Calculated properties

When complex of one oxygen vacancy and 2 chlorine atoms near the a-Al2O3/a-InGaZnO4 interface (0.6 Å from interface 1 on the amorphous Al2O3 side) is calculated with r²SCAN (remark: one site in one model; one charge is only metastable; the glass itself may hold the carrier; its depth differs with its charge; the same calculation in HSE06 missed its lab check), the thermodynamic transition level ε(+2/+1) relative to the valence band maximum of amorphous InGaZnO4 is 0.20 eV and the thermodynamic transition level ε(+2/0) relative to the valence band maximum of amorphous InGaZnO4 is 0.01 eV.
We ran HSE06 on defect complex of N_O and H near the interface of amorphous SiO2 on amorphous InGaZnO4 (6.5 Å from interface 1 on the amorphous InGaZnO4 side) (remark: one site in one model; one charge is only metastable; the glass itself may hold the carrier; the passivant doesn't stay bonded at the defect; includes a wider rearrangement of the stack; an unsure charge correction; this method missed its lab check) and found that its thermodynamic transition level ε(+5/+4) relative to the valence band maximum of amorphous InGaZnO4 is 3.34 eV.